First-principles data

Task: estimate the HSE06 ΔSCF on r2SCAN+rVV10 geometries result for a surface Hf atom (bonded to 7 O and F; 5.5 Å below the adsorbate-free surface's top heavy atom) beside intact adsorbed AlEt3 on fluorinated monoclinic HfO2(-111), with 18.3 F per nm² (coverage 0.76 per nm²) (remark: its lab check passed, but had no case like this; the surface is metastable, as it has a lower form; partly dissociated, with a bond stretched by over 18%; a bond of the surface opens; less sure for a transition metal in a compound).
Answer: Hf 4f7/2 CLS relative to the substrate component 0.07 eV